Calculated properties

Within ωB97X-D3(BJ), gaseous HfCl4(SMe2)⁻ (doublet, anion of: tetrachloro(dimethyl sulfide)hafnium) is found to have a minimum center–ligand bond length r(Hf–Cl) of 2.427 Å, a longest Hf–Cl distance from the central atom to a ligand of 2.468 Å, a distance between the hafnium and sulfur atoms of 2.697 Å, a min ∠Cl-Hf-Cl of 92 °, a maximum Cl–Hf–Cl valence angle of 150 ° and a minimum Cl-Hf-S angle of 79 °. gaseous HfCl3(OH)⁻ (doublet, anion of: trichloro(hydroxo)hafnium) was studied in ωB97X-D3(BJ), where its minimum center–ligand bond length r(Hf–Cl) equals 2.430 Å, its longest Hf–Cl distance from the central atom to a ligand equals 2.452 Å, its distance between the hafnium and oxygen atoms equals 1.979 Å, its min ∠Cl-Hf-Cl equals 93 °, its maximum Cl–Hf–Cl valence angle equals 151 ° and its minimum Cl-Hf-O angle equals 93 °.